r2SCAN+D4 predicts that Rb₂CuAuC₄ [Pmmm] (at 1.5 GPa) has a calculated band gap E_g of 1.91 eV.